Compound  Space group  Theory  Result
Ba-Sr-Pt-Sn compound BaSrPt4Sn2  P-6m2, #187  DFT-r2SCAN  interband ε_2 at 3 eV 5.5; interband ε_2 at 5 eV 5.8
Ag-Zn-Al compound Ag6ZnAl5  C2/m, #12  DFT-r2SCAN  interband ε_2 at 0.5 eV 47; interband ε_2 at 0.75 eV 32; interband ε_2 at 1 eV 32; interband ε_2 at 1.25 eV 36; interband ε_2 at 1.5 eV 38; interband ε_2 at 2 eV 32
barium strontium palladium arsenide (BaSrPd2As2)  P-3m1, #164  r2SCAN+rVV10  interband ε_2 at 0.5 eV 1.8; interband ε_2 at 0.75 eV 8.5; interband ε_2 at 1 eV 22; interband ε_2 at 1.25 eV 7.3; interband ε_2 at 1.5 eV 6.5; interband ε_2 at 2 eV 6.0
Rh-Cu-Zn-In compound RhCuZnIn  F-43m, #216  DFT-r2SCAN  interband ε_2 at 3 eV 7.7; interband ε_2 at 5 eV 7.3
Mg-Al compound Mg5Al  P-62m, #189  DFT-r2SCAN  interband ε_2 at 3 eV 3.2; interband ε_2 at 5 eV 0.61
calcium copper gallium germanide (CaCuGaGe2)  I-4m2, #119  DFT-r2SCAN  interband ε_2 at 0.5 eV 60; interband ε_2 at 0.75 eV 32; interband ε_2 at 1 eV 18; interband ε_2 at 1.25 eV 16; interband ε_2 at 1.5 eV 19; interband ε_2 at 2 eV 21
Zr-Co-Rh compound Zr6Co2Rh  Immm, #71  DFT-r2SCAN  interband ε_2 at 3 eV 18; interband ε_2 at 5 eV 10
mooihoekite (Cu9Fe9S16)  -  DFT-r2SCAN  interband ε_2 at 0.5 eV 6.4; interband ε_2 at 0.75 eV 5.9; interband ε_2 at 1 eV 5.5; interband ε_2 at 1.25 eV 12; interband ε_2 at 1.5 eV 14; interband ε_2 at 2 eV 17